DFT results

Calculations on a freestanding 1.14-nm-thick (110)-oriented thin film of WSi₂ (I4/mmm) (5-atomic-layer slab, ordered O adsorption on the top side at a coverage of 5.6 × 10¹⁴ atoms/cm², conduction along [11̄0] at 300 K) with PBEsol + non-self-consistent spin-orbit coupling on rescaled r²SCAN geometries (remark: not checked against measurements) yield a width-normalised ballistic conductance for a chemical potential shift of -0.2 eV of 5.64 G₀/nm, a width-normalised ballistic conductance for a chemical potential shift of -0.1 eV of 5.46 G₀/nm, a width-normalised ballistic conductance for a chemical potential shift of +0.1 eV of 4.98 G₀/nm and a width-normalised ballistic conductance for a chemical potential shift of +0.2 eV of 4.67 G₀/nm.